Computed values

GGA-PBE gives the (010) surface of Ge5STe4 (Cm) (4.2 Å film) an ionization potential (IP) of 4.74 eV. r²SCAN+D3(BJ) predicts that a sheet of Hf2SSe3 (Pm) (1 layer) has an ionization potential (IP) of 6.02 eV. r²SCAN predicts that the (10-10) facet of trigonal Zn6As3BrCl2 (P31m) (18.5 Å thin film) has an ionization potential (IP) of 4.82 eV. HSE03 predicts that the (110) facet of B1 LiH (12.6 Å thin film) has an ionization potential (IP) of 4.82 eV.